DFT results

RPBE run on RhNiLa₂(001) surface (Amm2, No. 38) finished: adsorption energy of O by RPBE = -1.63 eV, adsorption energy of OH by RPBE = -1.41 eV, adsorption energy of O less that of OH by RPBE = -0.21 eV
RPBE run on Ti5MnCo6 (Cmmm), (010) surface finished: adsorption energy of O by RPBE = -2.26 eV
RPBE run on AlPt₃Fe₂(132) surface (Cmmm, No. 65) finished: adsorption energy of O by RPBE = -0.05 eV
RPBE run on PtFe₈(110) surface (I4/mmm, No. 139) finished: adsorption energy of O by RPBE = -0.719 eV
RPBE run on Cu₂Nb₃(110) surface (I4/mmm, No. 139), slab: large finished: adsorption energy of O by RPBE = -2.248 eV
RPBE run on NiFe₃Si(110) surface (P2₁3, No. 198) finished: adsorption energy of O by RPBE = -0.54 eV, adsorption energy of C by RPBE = 1.71 eV, adsorption energy of C less that of O by RPBE = 2.248 eV
RPBE run on Sc3NiC4 (Immm), (112) surface finished: adsorption energy of O by RPBE = -1.571 eV
RPBE run on ThCeN₂(10-14) surface (R-3m, No. 166) finished: adsorption energy of O by RPBE = -1.553 eV
RPBE run on Co₇Mn(111) surface (Fm-3m, No. 225) finished: adsorption energy of O by RPBE = -0.33 eV, adsorption energy of CO by RPBE = -1.58 eV, adsorption energy of O less that of CO by RPBE = 1.24 eV
RPBE run on CuSe₂(010) surface (Pnnm, No. 58) finished: adsorption energy of O by RPBE = 2.27 eV
RPBE run on Pd₇Fe(114) surface (I4/mmm, No. 139) finished: adsorption energy of O by RPBE = 0.88 eV, adsorption energy of CO by RPBE = -1.55 eV, adsorption energy of O less that of CO by RPBE = 2.424 eV
RPBE run on Pd4Ag7Au (P-1) (remark: relaxed again to a volume 9% larger than its try's) finished: adsorption energy of O by RPBE = 1.878 eV, adsorption energy of OOH by RPBE = 4.15 eV, adsorption energy of O less that of OOH by RPBE = -2.27 eV